First-principles data

| crystal | symmetry | theory | remark | net magnetic moment μ [μB/atom] |
|---|---|---|---|---|
| AuLi₂F₆ | #136 | r²SCAN | - | 0.0 |
| SnZrFe₂ | #225 | GGA-PBE | - | 0.0 |
| NiNa₄OF₄ | #166 | r2SCAN+U | - | 0.0 |
| NdTeBr | #129 | GGA-PBE | 4f moments left out | 0.0 |